Computed values

With r²SCAN, we obtain for a Si dangling bond (backed by one Ge, one O and one Si) with B in place of the Si near the interface of SiO2 on Si0.5Ge0.5(001) strained to Si (0.7 Å into the Si0.5Ge0.5 from interface 2) (remark: one site in one model; shallow levels aren't counted) a charge state stable throughout the band gap of Si0.5Ge0.5 of 0.00 e.